DFT results

one H2 molecule on free-standing monolayer h-BN with a divacancy, dissociated and chemisorbed by HSE06-D3(BJ) on r2SCAN+rVV10 geometries (remark: bonds of the sheet break open; one such state, which may not be the lowest) => computed HOMO–LUMO gap at the Γ point in a periodic sheet of 70 atoms 3.71 eV